the reaction Al(C2H5)3* → Al(C2H5)2* + C2H5* on Al-terminated θ-CuAl2(001) precovered with 6.2 C2H5 per nm², 1.46 nm² cell by harmonic transition-state theory on RPBE//rev-vdW-DF2 (remark: the surface itself rearranges; the layer rearranges into a higher form than its reference, and a lower one may exist; may be too fast, as any rise to the separated fragments isn't counted) => log10 of the probability of reaction per impinging gas molecule at 300 °C, provided the layer does not block it -52.2
CH3CH2OH* dissociation to CH3CHOH* + H* on CH2CHCHCH2/Mo(110) with 1.8 CH2CHCHCH2 species/nm², surface cell area 1.12 nm² by harmonic transition-state theory on RPBE//rev-vdW-DF2 (remark: any barrier to entering the layer is left out) => log10 of the probability of reaction per impinging gas molecule at 300 °C, provided the layer does not block it -10.8